We ran r²SCAN+rVV10 on the reaction O-AlEt2* + H2O → O-AlEt(OH)* + C2H6 (co-reactant's ligand exchange; following O-H* + AlEt3 → O-AlEt2* + C2H6; the grafted Al is bonded to one O and one OH of the surface) on amorphous InGaZnO4 surface with an OH density of 6.9 nm⁻² (1.16 nm² cell) (remark: one patch of a glass that a learned potential made; the reference surface relaxed to a lower form) and found that its Al–O distance for the bond formed in the reaction, in the product is 1.74 Å and its H–O distance for the bond formed in the reaction, in the product is 0.98 Å.
We ran r²SCAN+rVV10 on the reaction O-H* + AlMe3 → O-AlMe2* + CH4 (AlMe3 = trimethylaluminium) on TiN(111), with a full layer of O in the places of the next N, and H on one O in three (0.93 nm² cell) and found that its Al-O distance of the bond formed in the reaction, in the product geometry is 1.75 Å.
When the reaction O-H* + AlMe2(OiPr) → O-AlMe2* + iPrOH (AlMe2(OiPr) = isopropoxodimethylaluminium) on OH-covered Cu2O(100) (5.6 bridging OH per nm²), a model for native Cu oxide (1.43 nm² cell) is calculated with r²SCAN+rVV10, the Al-O distance of the bond formed in the reaction, in the product geometry is 1.77 Å.